Task: estimate the DFT (PBEsol) result for barium strontium lead telluride (Ba₇SrPb₂Te₁₀) (Amm2) (remark: doubtful: the cell and its end members may not have kept one structure).
Answer: enthalpy of mixing ΔH_mix from the I4/mmm end members Sr₄PbTe₅ and Ba₄PbTe₅ 6.391 meV per atom